* LaRu<sub>2</sub>Ga<sub>3</sub> in P6/mmm, no. 191: r²SCAN V/N 18 Å³ per atom
* CaAlSi in P6<sub>3</sub>/mmc, no. 194: r²SCAN V/N 22 Å³ per atom
* CsRb<sub>2</sub>NpF<sub>8</sub> in I-4m2, no. 119: r²SCAN V/N 20 Å³ per atom
* SrIn4Sn4 in P42/nmc: r²SCAN V/N 30 Å³ per atom